Calculated properties

Formula; Symmetry; Case; Functional; Remark; Result
ZrPtSiP; P4/nmm, no. 129; -; optB88-vdW; doubtful: it includes the strain energy of another functional's geometry; E_form -0.6 eV atom⁻¹
PtPd₂NiSi₄; Pm, no. 6; +1.5% [010] uniaxial strain; GGA-PBE; -; "D(E) averaged from about 0.2 eV below to about 0.2 eV above EF 0.289 states/eV per atom; strain energy 0.866 meV per atom; uniaxial tensile stress (negative in compression) 1.487 GPa"
Ru₂Cu; Fm3̄m, no. 225; at the lattice parameters of Al₂Cu; GGA-PBE; -; "D(E) averaged from about 0.2 eV below to about 0.2 eV above EF 1.652 states/eV per atom; average Fermi velocity 3.236 10⁵ m/s; c11 105.5 GPa; c12 155.2 GPa; c44 -1201 GPa"
SnTiMoTe₆; Cm, no. 8; (001) in-plane biaxial strain of +1%; rev-vdW-DF2; -; "longest center-to-vertex distance in the Sn coordination polyhedron 3.050 Å; out-of-plane strain ε⊥ for the (001) orientation -0.317 %"